DFT results

According to r2SCAN+U, triclinic CrNpO6H2 in P-1 has a magnetic moment of 0.30 Bohr magnetons per atom.
According to DFT-r2SCAN, orthorhombic RhRu2NpB2 in Cmmm has a magnetic moment of 0.58 Bohr magnetons per atom.
At the DFT-r2SCAN level, rhombohedral AuNi8La3 in R3m shows a magnetic moment of 0.02 Bohr magnetons per atom.
At the DFT-r2SCAN level, EuNi12B6 in R-3m shows a magnetic moment of 0.00 Bohr magnetons per atom.
According to r2SCAN+U, rhombohedral PuIn2NaBr6 in R3 has a magnetic moment of 0.50 Bohr magnetons per atom.
According to DFT-r2SCAN, hexagonal Al3ZrSc5 in P63/mcm has a magnetic moment of 0.11 Bohr magnetons per atom.
At the r2SCAN+rVV10 level, orthorhombic GaMn2NaSe4 in Pmn21 shows a magnetic moment of 0.00 Bohr magnetons per atom.
At the r2SCAN+rVV10 level, monoclinic NpGdCl6 in C2 shows a magnetic moment of 0.00 Bohr magnetons per atom.
At the DFT-r2SCAN level, monoclinic ReLi3O4 in P2/c shows a magnetic moment of 0.00 Bohr magnetons per atom.
According to DFT-r2SCAN, cubic InCo4Mg in F-43m has a magnetic moment of 1.18 Bohr magnetons per atom.
At the DFT-r2SCAN level, tetragonal RuMnCr2 in P4mm shows a magnetic moment of 0.77 Bohr magnetons per atom.
At the r2SCAN+U level, trigonal NiGeF6 in P-31c shows a magnetic moment of 0.00 Bohr magnetons per atom.
According to DFT-r2SCAN, tetragonal SnMgLa14 in P4/mmm has a magnetic moment of 0.00 Bohr magnetons per atom.
At the r2SCAN+rVV10 level, rhombohedral Np3PbRb3Se8 in R-3m shows a magnetic moment of 0.67 Bohr magnetons per atom.
According to DFT-r2SCAN, hexagonal AlTi5Ge3 in P63/mcm has a magnetic moment of 0.00 Bohr magnetons per atom.
According to DFT-r2SCAN, CePt2AlSi in P4/nmm has a magnetic moment of 0.00 Bohr magnetons per atom.
According to r2SCAN+U+rVV10, trigonal TlGeVBr6 in P312 has a magnetic moment of 0.22 Bohr magnetons per atom.
At the DFT-r2SCAN level, monoclinic FeVTi4 in C2/m shows a magnetic moment of 0.00 Bohr magnetons per atom.
At the r2SCAN+rVV10 level, monoclinic PaTl4S4 in C2/m shows a magnetic moment of 0.00 Bohr magnetons per atom.
At the DFT-r2SCAN level, monoclinic Co3ScGe2 in C2/m shows a magnetic moment of 0.00 Bohr magnetons per atom.
At the DFT-r2SCAN level, SrCuP2O7 in P21/c shows a magnetic moment of 0.00 Bohr magnetons per atom.
At the r2SCAN+rVV10 level, tetragonal MgEuRb2Sb2 in P-4m2 shows a magnetic moment of 0.00 Bohr magnetons per atom.
At the r2SCAN+U level, monoclinic BiMn3B4O12 in C2 shows a magnetic moment of 0.20 Bohr magnetons per atom.
According to DFT-r2SCAN, tetragonal Ti3ScSb2 in I4mm has a magnetic moment of 0.20 Bohr magnetons per atom.
At the DFT-r2SCAN level, monoclinic Ru2Pu2CP2 in C2/m shows a magnetic moment of 0.00 Bohr magnetons per atom.
According to r2SCAN+U, cubic PuFr2Br6 in Fm-3m has a magnetic moment of 0.00 Bohr magnetons per atom.
According to r2SCAN+rVV10, triclinic Co(C4H6N8)(N3)2 in P-1 has a magnetic moment of 0.00 Bohr magnetons per atom.
According to DFT-r2SCAN, trigonal RhCaTeO6 in P-31c has a magnetic moment of 0.11 Bohr magnetons per atom.
According to r2SCAN+U, cubic CeLiFr2Cl6 in Fm-3m has a magnetic moment of 0.10 Bohr magnetons per atom.
According to DFT-r2SCAN, rhombohedral Sr2EuAs2O8 in R-3m has a magnetic moment of 0.54 Bohr magnetons per atom.
At the DFT-r2SCAN level, monoclinic Cu2YF6 in C2/m shows a magnetic moment of 0.11 Bohr magnetons per atom.
At the DFT-r2SCAN level, cubic CrW3 in Fm-3m shows a magnetic moment of 0.06 Bohr magnetons per atom.